Calculated properties

When t-HfO₂ (space group P42/nmc) with 3.12% of the anion sites occupied by Se (no applied stress or strain, modeled with a Hf₃₂O₆₂Se₂ cell) is calculated with r2SCAN+rVV10 (remark: the tetragonal cell is distorted, and is tetragonal only on average), the average Born effective charge of Hf is 5.21 e, the average Born effective charge of O is -2.63 e and the average Born effective charge of Se is -1.64 e.
We ran r2SCAN+rVV10 on tetragonal Hf₀.₅Zr₀.₅O₂ (P42/nmc) doped with carbon on 3.12% of the anion sites, charge-balanced by oxygen vacancies on 3.12% of the O sites (fully relaxed, single Hf₁₆Zr₁₆C₂O₆₀ SQS) and found that its average Born effective charge of Hf is 5.29 e, its average Born effective charge of Zr is 5.32 e, its average Born effective charge of O is -2.71 e and its average Born effective charge of C is -3.53 e.